- Y4CNS2 (space group P-3m1): r2SCAN avg. Bader vol. (Y) 14.3 Å^3, avg. Bader vol. (C) 20.4 Å^3, avg. Bader vol. (N) 17.8 Å^3, avg. Bader vol. (S) 26.4 Å^3
- CaP3 (space group C2/m): r2SCAN me* (7° from [100]) 0.19 mₑ, electron effective mass along [010] 0.48 mₑ, electron effective mass me* at 7° from the (001) normal 1.1 mₑ
- MnPdRhSe4 (space group Cm): r2SCAN 3d-projected electron count per Mn site in the occupied bands 5.4, DOS-weighted average of E − EF over occupied Mn 3d states -3.60 eV, 4d-projected electron count per Pd site in the occupied bands 8.9, DOS-weighted average of E − EF over occupied Pd 4d states -3.72 eV, 4d-projected electron count per Rh site in the occupied bands 8.0, DOS-weighted average of E − EF over occupied Rh 4d states -3.04 eV
- Mg6In5Al (space group Immm): r2SCAN N_5s(EF) of In in states/(eV·In atom) 0.090, N_5p(EF) of In in states/(eV·In atom) 0.42, N_3p(EF) of Al in states/(eV·Al atom) 0.42
- Y4CoCu3 (space group Pmm2): r2SCAN ΔEf -0.18 eV/atom
- FeRhPt2 (space group Cmmm): r2SCAN 3d-projected electron count per Fe site in the occupied bands 6.4, DOS-weighted average of E − EF over occupied Fe 3d states -3.73 eV, 4d-projected electron count per Rh site in the occupied bands 8.3, DOS-weighted average of E − EF over occupied Rh 4d states -2.86 eV, 5d-projected electron count per Pt site in the occupied bands 8.9, DOS-weighted average of E − EF over occupied Pt 5d states -3.82 eV
- C10H11N3OS (space group P-1): r2SCAN+rVV10 avg. Bader vol. (C) 9.2 Å^3, avg. Bader vol. (H) 6.6 Å^3, avg. Bader vol. (O) 12.6 Å^3, avg. Bader vol. (N) 13.9 Å^3, avg. Bader vol. (S) 31.3 Å^3
- Th3PuN6 (space group P-1): r2SCAN avg. Bader charge (Th) 2.46 e, avg. Bader charge (Pu) 2.22 e, avg. Bader charge (N) -1.60 e